Ti5Rh4Ir in P4/mmm, tetragonal / r²SCAN / ωp 4.43 eV / √⟨v_F²⟩ 3.62 ×10⁵ m/s / figure of merit ρ0λ 10.1 ×10⁻¹⁶ Ω m² / minimum unscreened plasma frequency 4.13 eV / max. plasma freq. 4.97 eV / electrical resistivity times electron mean free path (ρ·λ) for transport along the best axis 8.51 ×10⁻¹⁶ Ω m²
Co2CrIn in Fm-3m, cubic / r²SCAN / ωp 2.81 eV / √⟨v_F²⟩ 2.12 ×10⁵ m/s / figure of merit ρ0λ 15.9 ×10⁻¹⁶ Ω m²
Y2In3SnTe6 in C2/m, monoclinic / r2SCAN+rVV10 / ωp 2.02 eV / √⟨v_F²⟩ 4.12 ×10⁵ m/s / figure of merit ρ0λ 54.8 ×10⁻¹⁶ Ω m² / minimum unscreened plasma frequency 1.69 eV / max. plasma freq. 2.31 eV / electrical resistivity times electron mean free path (ρ·λ) for transport along the best axis 45.3 ×10⁻¹⁶ Ω m²
NiRh4Ge2 in R-3m, rhombohedral / r²SCAN / ωp 4.12 eV / √⟨v_F²⟩ 4.42 ×10⁵ m/s / figure of merit ρ0λ 15.8 ×10⁻¹⁶ Ω m² / minimum unscreened plasma frequency 3.79 eV / max. plasma freq. 4.27 eV / electrical resistivity times electron mean free path (ρ·λ) for transport along the best axis 14.3 ×10⁻¹⁶ Ω m²
Sc2TiZn6 in P6/mmm / r²SCAN / ωp 4.50 eV / √⟨v_F²⟩ 4.83 ×10⁵ m/s / figure of merit ρ0λ 12.7 ×10⁻¹⁶ Ω m² / minimum unscreened plasma frequency 3.66 eV / max. plasma freq. 5.82 eV / electrical resistivity times electron mean free path (ρ·λ) for transport along the best axis 7.91 ×10⁻¹⁶ Ω m²
Na2CrV2Se6 in C2/m / r²SCAN / ωp 0.62 eV / √⟨v_F²⟩ 1.14 ×10⁵ m/s / figure of merit ρ0λ 158 ×10⁻¹⁶ Ω m² / minimum unscreened plasma frequency 0.32 eV / max. plasma freq. 0.74 eV / electrical resistivity times electron mean free path (ρ·λ) for transport along the best axis 117 ×10⁻¹⁶ Ω m²
HfMnAl2 in P4/mmm, tetragonal / r²SCAN / ωp 3.38 eV / √⟨v_F²⟩ 4.53 ×10⁵ m/s / figure of merit ρ0λ 20.7 ×10⁻¹⁶ Ω m² / minimum unscreened plasma frequency 3.23 eV / max. plasma freq. 3.45 eV / electrical resistivity times electron mean free path (ρ·λ) for transport along the best axis 19.9 ×10⁻¹⁶ Ω m²
Zr3Co2Zn9 in Immm / r²SCAN / ωp 3.25 eV / √⟨v_F²⟩ 3.58 ×10⁵ m/s / figure of merit ρ0λ 18.4 ×10⁻¹⁶ Ω m² / minimum unscreened plasma frequency 2.55 eV / max. plasma freq. 3.55 eV / electrical resistivity times electron mean free path (ρ·λ) for transport along the best axis 15.5 ×10⁻¹⁶ Ω m²
Ta3WMo2 in P4/mmm, tetragonal / r²SCAN / ωp 7.44 eV / √⟨v_F²⟩ 7.28 ×10⁵ m/s / figure of merit ρ0λ 7.30 ×10⁻¹⁶ Ω m² / minimum unscreened plasma frequency 6.76 eV / max. plasma freq. 7.76 eV / electrical resistivity times electron mean free path (ρ·λ) for transport along the best axis 6.70 ×10⁻¹⁶ Ω m²
La6Ge2PSe3 in C2/m, monoclinic / r2SCAN+rVV10 / ωp 2.69 eV / √⟨v_F²⟩ 5.99 ×10⁵ m/s / figure of merit ρ0λ 41.2 ×10⁻¹⁶ Ω m² / minimum unscreened plasma frequency 2.51 eV / max. plasma freq. 2.81 eV / electrical resistivity times electron mean free path (ρ·λ) for transport along the best axis 36.8 ×10⁻¹⁶ Ω m²
SrRhPt2Ga4 in R-3m, rhombohedral / r²SCAN / ωp 4.69 eV / √⟨v_F²⟩ 5.68 ×10⁵ m/s / figure of merit ρ0λ 14.9 ×10⁻¹⁶ Ω m² / minimum unscreened plasma frequency 2.39 eV / max. plasma freq. 5.49 eV / electrical resistivity times electron mean free path (ρ·λ) for transport along the best axis 11.4 ×10⁻¹⁶ Ω m²
Sc4FeBi in C2/c, monoclinic / r²SCAN / ωp 1.49 eV / √⟨v_F²⟩ 1.95 ×10⁵ m/s / figure of merit ρ0λ 46.4 ×10⁻¹⁶ Ω m² / minimum unscreened plasma frequency 1.20 eV / max. plasma freq. 1.87 eV / electrical resistivity times electron mean free path (ρ·λ) for transport along the best axis 31.3 ×10⁻¹⁶ Ω m²
MgCu8Ga3 in P3m1, trigonal / r²SCAN / ωp 4.99 eV / √⟨v_F²⟩ 6.85 ×10⁵ m/s / figure of merit ρ0λ 14.9 ×10⁻¹⁶ Ω m² / minimum unscreened plasma frequency 3.94 eV / max. plasma freq. 5.44 eV / electrical resistivity times electron mean free path (ρ·λ) for transport along the best axis 13.3 ×10⁻¹⁶ Ω m²
CrFe2SnC in C2/m / r²SCAN / ωp 2.44 eV / √⟨v_F²⟩ 2.69 ×10⁵ m/s / figure of merit ρ0λ 23.4 ×10⁻¹⁶ Ω m² / minimum unscreened plasma frequency 2.01 eV / max. plasma freq. 2.70 eV / electrical resistivity times electron mean free path (ρ·λ) for transport along the best axis 17.8 ×10⁻¹⁶ Ω m²
Sc3ZnGa in Cmcm, orthorhombic / r²SCAN / ωp 2.98 eV / √⟨v_F²⟩ 3.39 ×10⁵ m/s / figure of merit ρ0λ 21.2 ×10⁻¹⁶ Ω m² / minimum unscreened plasma frequency 1.64 eV / max. plasma freq. 3.50 eV / electrical resistivity times electron mean free path (ρ·λ) for transport along the best axis 15.9 ×10⁻¹⁶ Ω m²
W5Rh6Pt in Immm, orthorhombic / r²SCAN / ωp 3.80 eV / √⟨v_F²⟩ 3.90 ×10⁵ m/s / figure of merit ρ0λ 14.8 ×10⁻¹⁶ Ω m² / minimum unscreened plasma frequency 2.82 eV / max. plasma freq. 4.58 eV / electrical resistivity times electron mean free path (ρ·λ) for transport along the best axis 10.5 ×10⁻¹⁶ Ω m²